Computed values

Q: What does r2SCAN+rVV10 give for FeSnPb2O6 (space group R-3) (R-3 order with 100% unlike pairs)?
A: The theoretical band gap Eg is 0.0 eV.